First-principles data

We ran HSE06 ΔSCF on r2SCAN geometries on an O atom (of a hydroxyl; neighbours In at 2.20 Å (which has 4 O), In at 2.25 Å (5 O), In at 2.34 Å (6 O); H at 0.972 Å; 0.97 Å from the defect) at interstitial H (charge +1; as a hydroxyl; nearest metals In at 2.5 Å, In at 2.6 Å, In at 2.7 Å, Zn at 2.9 Å and Ga at 3.2 Å) in low-density a-InGaZnO4 (ρ = 4.75 g/cm³) (remark: a learned potential made the glass; without the cell's charged background, about 0.2 eV higher per unit of positive charge) and found that its core-electron binding energy shift ΔCEBE of O 1s from the O mean in the defect-free film is 2.26 eV.